Crystal; System; Method; Remark; Result
V_O defect in the interface region of a-La2O3 on a-HfO2; site in the amorphous HfO2 film, 5.4 Å off interface 1, CN = 3 (Hf); HISS; "one site in one model; the glass itself may hold the carrier; the same calculation in HSE06 missed its lab check"; thermodynamic transition level ε(0/-2) relative to the valence band maximum of amorphous La2O3 4.64 eV
O vacancy plus added NH near the interface between amorphous La2O3 and the amorphous SiO2 beneath it; 0.5 Å from interface 1 on the amorphous La2O3 side; HISS; "one site in one model; a metastable level in HSE06; the same calculation in HSE06 missed its lab check"; thermodynamic transition level ε(+1/0) relative to the valence band maximum of amorphous La2O3 1.35 eV